Calculated properties

r2SCAN+rVV10 predicts that a free-standing (-111) film of 5 cation layers cut from monoclinic (P21/c) ZrO2 (at -3% biaxial strain, bare) (remark: not checked against measurements) has a τ⊥ (surface stress normal to the 6.56 Å cell edge, tension positive) of 5.55 N/m and a magnitude of the surface stress fxy (x along the 6.56 Å cell edge) of 0.94 N/m.